Simulation summary

[r2SCAN+rVV10] α-cristobalite SiO2(101) surface with 4.9 single silanol groups per nm², band of the Si-O stretch of OH bonded to Mg and Si (3 modes per cell) at the reacting site after the step Mg-O-H* + HfCl4 → Mg-O-HfCl3* + HCl (earlier: MgCp2 binds at O-H and loses Cp as CpH, then H2O replaces the grafted group's Cp with OH, releasing CpH), A_cell = 1.6 nm² (remark: not checked against measurements; the product may have lower forms): per-cell infrared absorption intensity for light polarized normal to the surface = 290 km/mol